First-principles data

LAK on r²SCAN geometries predicts that an O atom (bonded to 3 Ga; 2.73 Å from the defect) at an O vacancy (charge 0; the missing O was bonded to 3 Ga; nearest metals Ga at 1.4 Å, Ga at 1.7 Å, Ga at 2.0 Å, Ga at 3.3 Å and Ga at 3.7 Å) in a-InGaZnO (In:Ga:Zn = 1:4:1) (remark: such values missed their lab check; a learned potential made the glass; includes a lasting rearrangement of the glass) has a NQCC C_Q for ¹⁷O of 6.74 MHz.
r²SCAN+rVV10 predicts that layered hexagonal phase of GaN with an indium cation fraction of 8.33%, constrained to stay flat (film constrained in plane to the (0001) net of the wurtzite phase, equibiaxial strain -1%, alloy modeled by one Ga44In4N48 SQS) has an average Bader charge per Ga atom of 1.69 e, an average Bader charge per In atom of 1.66 e and an average Bader charge per N atom of -1.68 e.
RPBE//rev-vdW-DF2 gives H transfer to the surface (SiH2Cl2* → SiHCl2* + H*) on the Si-terminated TaSi2(10-12) slab with a preadsorbed Cl layer of 9.2 atoms nm⁻² (1.53 nm² surface supercell) (remark: the layer has a lower arrangement that the search missed; the barrier may be too high, as the path starts above the reactants' lowest state; the surface itself rearranges; counts from the reactant's rearranged layer; the top may be too high, as its layer is in a higher form than the reactant's; may include a further rebuilding of the surface; the layer is metastable) an apparent activation barrier, referenced to the gas-phase reactant of 3.49 eV.
PBEsol on r²SCAN geometries gives an Si atom dissolved interstitially in amorphous Mo2C (geometry-optimized from the largest cavities, site average) (remark: the same calculation in r2SCAN missed its lab check; a learned potential made the glass; other atoms move most in some hops; some hops don't start from their lowest state; single hops understate the barrier to diffusion) an E_m of the easiest single hop of 1.15 eV and a solution energy at the saddle point of the lowest-barrier hop, relative to bulk Si of 1.35 eV.
optB88-vdW//rev-vdW-DF2 predicts that atomic H adsorbed on Ni/Si-terminated NiSi(111) precovered with 1.9 Me-amd per nm² (1.54 nm² cell, Me-amd: N,N'-dimethylacetamidinate) (remark: the same calculation in rev-vdW-DF2 missed its lab check on clean surfaces; the search may have missed a lower arrangement of the layer) has a ΔE_f (vs. H2(g)) of -0.56 eV.
PBEsol on HSE06 geometries predicts that N on O's site next to Nb on Zr's site in monoclinic ZrO2 in P21/c (charge +1, spin 1/2, on the O site with 3 Zr at a mean 2.09 Å, about C1 symmetry, nucleus: Nb with 6 O at 1.91 to 2.23 Å and 1 N at 2.02 Å, part of the defect, 2.02 Å from the atom with the most spin) (remark: not checked against measurements; this charge is never the stable one; the sign means little, as η is near 1) has a C_Q(⁹³Nb) of 56.1 MHz.
r²SCAN predicts that Sc on the Hf site adjacent to Y on the Hf site (Sc_Hf–Y_Hf) in m-HfO2 (energetically preferred configuration in each charge state) (remark: the pair may not be bound; not checked against measurements) has a defect relaxation volume in charge state -2 at E_F = E_VBM of 9.4 Å³, a relaxation volume at charge -2, Fermi level at the bottom of the conduction band of 7.7 Å³, a biaxial strain coefficient of the formation energy ((001) plane, tensile strain positive) in charge state -2, Fermi energy at the valence-band maximum of -196 meV/% and a ∂E_form/∂ε for [100] uniaxial loading with free lateral relaxation, tensile strain positive, charge -2, Fermi energy at the VBM of -129 meV/%.
HSE06 on r²SCAN geometries gives an In atom (neighbours O at 2.07, 2.08, 2.20 and 2.23 Å; nearest metal Zn at 3.19 Å; 2.08 Å from the defect) with the most spin in its sphere at an O vacancy holding one H (charge 0; as H on metal; the missing O was bonded to 2 In and 2 Zn; nearest metals Zn at 2.0 Å, In at 2.1 Å, In at 2.1 Å, Zn at 3.2 Å and Zn at 3.5 Å) in amorphous In-Ga-Zn oxide (In:Ga:Zn = 5:1:3) (remark: a learned potential made the glass; it may ionize in a larger cell; this form is never the stable one in HSE06) a s-orbital spin population in the atom's PAW sphere of 0.122 electrons, a p contribution to the atom's net spin in its projector augmented-wave (PAW) sphere of 0.074 electrons and an atomic d spin population ρ_d within the PAW radius of 0.004 electrons.